bare copper(111), reaction RuO4 → RuO3* + O* at a full inhibitor layer of butylphosphonic acid (bound by BuPO3H2 → PC4H10O3* + ½ H2; 5.4 per nm²), 1.48 nm² supercell by r2SCAN+rVV10 (remark: not checked against measurements; a higher saddle may lie on the way; from a constrained structure, not a true saddle; the inhibitors move aside, over an unknown barrier) → transition-state energy (relative to the separated reactants) 0.83 eV, shift of the transition-state energy by the inhibitor (inhibited less uninhibited surface, each at its best site) 3.64 eV
amorphous TiO2 surface bearing 4.1 OH groups per nm², reaction O-H* + Ru(tmm)(CO)3 → O-Ru(CO)3(tmm·H)* (Ru(tmm)(CO)3 = tricarbonyl(trimethylenemethane)ruthenium) at a full inhibitor layer of trimethoxy(propyl)silane (bound by Si(nPr)(OMe)3 + H* → SiC5H13O2* + CH4O; 2.0 per nm²), less one molecule per cell,, 1.46 nm² supercell by optB88-vdW//r2SCAN+rVV10 (remark: not checked against measurements; one patch of a glass that a learned potential made) → transition-state energy (relative to the separated reactants) 0.21 eV, activation barrier (from the adsorbed state) 1.24 eV, shift of the transition-state energy by the inhibitor (inhibited less uninhibited surface, each at its best site) 0.11 eV, reaction energy (from the separated reactants to the adsorbed products) -1.00 eV
amorphous SiO2 with 4.1 OH per nm², reaction [C2H3O2]* + CoCp2 → C5H5* + [C2H3O2]Co(C5H5) (CoCp2 = bis(cyclopentadienyl)cobalt) at a full inhibitor layer of acetic acid (bound by AcOH + OH* → C2H3O2* + H2O; 3.4 per nm²), 1.45 nm² cell by r2SCAN+rVV10 (remark: not checked against measurements; a higher saddle may lie on the way; from a constrained structure, not a true saddle; one patch of a glass that a learned potential made; the slab has a lower form) → transition-state energy (relative to the separated reactants) 0.94 eV, activation barrier (from the adsorbed state) 1.55 eV
amorphous Al2O3 surface bearing 7.2 OH groups per nm², reaction [C2H5O]* + MoOCl4 → Cl* + [C2H5O]MoOCl3 at a full inhibitor layer of ethanol (bound by EtOH + OH* → C2H5O* + H2O; 5.4 per nm²), 1.11 nm² supercell by optB88-vdW//r2SCAN+rVV10 (remark: not checked against measurements; from a constrained structure, not a true saddle; one patch of a glass that a learned potential made; the slab has a lower form) → transition-state energy (relative to the separated reactants) -0.26 eV, activation barrier (from the adsorbed state) 0.47 eV
bare C54-phase TiSi2(001), reaction Hf(NMe2)4 → Hf(NMe2)3* + NMe2* (Hf(NMe2)4 = tetrakis(dimethylamido)hafnium) at a full inhibitor layer of butylphosphonic acid (bound by BuPO3H2 → PC4H10O3* + H*; 3.8 per nm²), 1.57 nm² supercell by optB88-vdW//r2SCAN+rVV10 (remark: not checked against measurements; from a constrained structure, not a true saddle; the slab has a lower form; the top may be a constrained point on the way into the layer) → transition-state energy (relative to the separated reactants) 1.00 eV, activation barrier (from the adsorbed state) 2.15 eV, shift of the transition-state energy by the inhibitor (inhibited less uninhibited surface, each at its best site) 3.71 eV
porous OSG (SiCOH) network of composition Si27C18O45H54 with three Si atoms for every two methyl groups, reaction Si-CH3 + H2 → Si-H + CH4 of one molecule with one Si-CH3 bond, one representative site, d(Si–C) = 1.83 Å, attacked Si bound to 3 O + 1 C, leaving C to 3 H + 1 Si, ∠Si–C–X = 110°, 110°, 112° by r2SCAN on r2SCAN+rVV10 geometries (remark: barely checked against measurements; the glass is a bond-switching model; other bonds change too; probably about 0.2 eV too low, to judge by coupled cluster on molecules) → transition-state energy (relative to the free gas and the empty glass) 3.02 eV, activation barrier (from the molecule's lowest state beside the bond) 3.04 eV
bare molybdenum(110), reaction [C4H9S]* + Mo(PhEt)2 → [C4H9S]Mo(PhEt)* + PhEt (Mo(PhEt)2 = bis(ethylbenzene)molybdenum) at a full inhibitor layer of butanethiol (bound by BuSH → C4H9S* + ½ H2; 5.9 per nm²), 1.54 nm² supercell by rev-vdW-DF2//r2SCAN+rVV10 (remark: not checked against measurements; a structure isn't fully relaxed; from a constrained structure, not a true saddle; its electronic state is in doubt) → transition-state energy (relative to the separated reactants) 8.05 eV
bare cobalt(0001), reaction Hf(NMe2)4 → Hf(NMe2)3* + NMe2* (Hf(NMe2)4 = tetrakis(dimethylamido)hafnium) at a full inhibitor layer of acetylacetone (enol) (bound by Hacac → C5H7O2* + ½ H2; 2.7 per nm²), 1.47 nm² supercell by r2SCAN+rVV10 (remark: not checked against measurements; a structure isn't fully relaxed; from a constrained structure, not a true saddle) → transition-state energy (relative to the separated reactants) 2.90 eV, activation barrier (from the adsorbed state) 3.66 eV
bare ruthenium(0001), reaction Hf(OtBu)4 → Hf(OtBu)3* + OtBu* (Hf(OtBu)4 = tetrakis(tert-butoxo)hafnium) at a full inhibitor layer of acetic acid (bound by AcOH → C2H3O2* + ½ H2; 7.6 per nm²), less one molecule per cell,, 1.57 nm² supercell by optB88-vdW//r2SCAN+rVV10 (remark: not checked against measurements; from a constrained structure, not a true saddle) → transition-state energy (relative to the separated reactants) 2.88 eV, activation barrier (from the adsorbed state) 3.89 eV, shift of the transition-state energy by the inhibitor (inhibited less uninhibited surface, each at its best site) 4.80 eV
hydrogenated amorphous silicon carbonitride (SiCN:H) with 39% H (modelled as Si36N22C28H54), reaction Si-C + H2O → Si-OH + H-C of one molecule with one Si-C bond, at one 1.85 Å bond picked as typical, with the attacked Si bonded to 1 H, 1 N and 2 C, and the leaving C to 1 H and 3 Si at angles of 106°, 110° and 116° to the bond by rev-vdW-DF2 on r2SCAN+rVV10 geometries (remark: barely checked against measurements; the glass is a bond-switching model; probably about 0.2 eV too low, to judge by coupled cluster on molecules) → transition-state energy (relative to the free gas and the empty glass) 2.38 eV, activation barrier (from the molecule's lowest state beside the bond) 2.97 eV
bare Pt(111), reaction [C2H3O2]* + MoCl5 → Cl* + [C2H3O2]MoCl4* at a full inhibitor layer of acetic acid (bound by AcOH → C2H3O2* + ½ H2; 7.2 per nm²), 1.67 nm² cell by rev-vdW-DF2//r2SCAN+rVV10 (remark: not checked against measurements; an unconfirmed saddle) → transition-state energy (relative to the separated reactants) 1.62 eV
amorphous Si3N4 with 4.3×10¹⁴ cm⁻² NH2 and 4.3×10¹⁴ cm⁻² NH, reaction [C4H7O2]* + MoCl5 → Cl* + [C4H7O2]MoCl4 at a full inhibitor layer of butanoic acid (bound by nPrCOOH + NH2* → C4H7O2* + NH3; 4.3 per nm²), less one molecule per cell,, 1.16 nm² supercell by r2SCAN+rVV10 (remark: not checked against measurements; an unconfirmed saddle; its edge-sharing tetrahedra may be unusually reactive; one patch of a glass that a learned potential made; the slab has a lower form) → transition-state energy (relative to the separated reactants) 1.14 eV, activation barrier (from the adsorbed state) 2.15 eV
B- and P-doped silica glass with B:P:Si = 3:2:14 (simulated as Si28B6P4O75), reaction P-O + HF → P-F + H-O of one molecule with one P-O bond, one typical scissile bond of 1.56 Å, first coordination shell of the attacked P: 4 O, of the leaving O: 1 P and 1 Si subtending 151° by rev-vdW-DF2 on r2SCAN+rVV10 geometries (remark: barely checked against measurements; the glass is a bond-switching model; other bonds change too; probably about 0.2 eV too low, to judge by coupled cluster on molecules; the highest of 3 saddles; the H passes by way of another atom; a higher saddle may lie on the way) → transition-state energy (relative to the free gas and the empty glass) 0.89 eV, activation barrier (from the molecule's lowest state beside the bond) 1.35 eV
amorphous HfO2 surface bearing 6.7 OH groups per nm², reaction O-H* + Hf(NEtMe)4 → O-Hf(NEtMe)3* + HNEtMe (Hf(NEtMe)4 = tetrakis(ethylmethylamido)hafnium) at a full inhibitor layer of acetylacetone (enol) (bound by Hacac + OH* → C5H7O2* + H2O; 3.3 per nm²), 1.19 nm² supercell by HSE06-D3(BJ)//r2SCAN+rVV10 (remark: not checked against measurements; a surface atom is drawn up, over an unknown barrier; an unconfirmed saddle; one patch of a glass that a learned potential made) → transition-state energy (relative to the separated reactants) 1.31 eV, shift of the transition-state energy by the inhibitor (inhibited less uninhibited surface, each at its best site) 3.50 eV
hydroxylated monoclinic ZrO2(-111), with 4.5 bridging OH per nm², reaction Ru(tmm)(CO)3 → Ru(tmm)(CO)2* + CO (Ru(tmm)(CO)3 = tricarbonyl(trimethylenemethane)ruthenium) at a full inhibitor layer of trimethoxy(propyl)silane (bound by Si(nPr)(OMe)3 + H* → SiC5H13O2* + CH4O; 2.3 per nm²), 1.33 nm² cell by HSE06-D3(BJ)//r2SCAN+rVV10 (remark: not checked against measurements; from a constrained structure, not a true saddle) → transition-state energy (relative to the separated reactants) 5.05 eV, activation barrier (from the adsorbed state) 5.63 eV, shift of the transition-state energy by the inhibitor (inhibited less uninhibited surface, each at its best site) 4.34 eV
hydrogenated silicon nitride glass (SiN:H, H atomic fraction 20%) represented by Si44N62H26, reaction Si-N + H2 → Si-H + H-N of one molecule with one Si-N bond, representative scissile bond of 1.71 Å, attacked Si center 4-fold coordinated by N, departing N 3-fold by Si, angled 117° and 126° from that bond by r2SCAN on r2SCAN+rVV10 geometries (remark: barely checked against measurements; the glass is a bond-switching model; probably about 0.2 eV too low, to judge by coupled cluster on molecules; the attacked bond doesn't fully break) → transition-state energy (relative to the free gas and the empty glass) 2.73 eV, activation barrier (from the molecule's lowest state beside the bond) 2.53 eV
bare tungsten(110), reaction HfCp2Cl2 → C10H9Cl2Hf* + H* (by C-H scission; HfCp2Cl2 = dichlorobis(cyclopentadienyl)hafnium) at a full inhibitor layer of aniline (bound by aniline → C6H6N* + ½ H2; 2.0 per nm²), 1.48 nm² supercell by rev-vdW-DF2//r2SCAN+rVV10 (remark: not checked against measurements) → transition-state energy (relative to the separated reactants) -0.26 eV, activation barrier (from the adsorbed state) 0.62 eV, shift of the transition-state energy by the inhibitor (inhibited less uninhibited surface, each at its best site) 1.61 eV, reaction energy (from the separated reactants to the adsorbed products) -1.13 eV
fluorosilicate glass (SiOF) with 7 atomic percent fluorine (model composition Si36F8O68), reaction Si-F + H2O → Si-OH + HF of one molecule with one Si-F bond, at one Si–F bond of length 1.58 Å chosen for a low saddle-point energy, with nearest neighbours 1 F and 3 O for the attacked atom and 1 Si for the leaving atom by r2SCAN+rVV10 (remark: barely checked against measurements; the glass is a bond-switching model; probably about 0.2 eV too low, to judge by coupled cluster on molecules) → transition-state energy (relative to the free gas and the empty glass) 0.62 eV, activation barrier (from the molecule's lowest state beside the bond) 0.38 eV
amorphous SiBCN containing 8 atomic percent hydrogen (modeled as Si28B24N54C8H10), reaction B-N + HF → B-F + H-N of one molecule with one B-N bond, attack on B bonded to 2 N and 1 C at one representative 1.51 Å bond, displacing N bonded to 1 B and 2 Si at 124° and 140° to the breaking bond by r2SCAN on r2SCAN+rVV10 geometries (remark: barely checked against measurements; the glass is a bond-switching model; this glass's gap and easiest reactions may be those of defects; probably about 0.2 eV too low, to judge by coupled cluster on molecules; the attacked bond doesn't fully break) → transition-state energy (relative to the free gas and the empty glass) 0.85 eV, activation barrier (from the molecule's lowest state beside the bond) 0.43 eV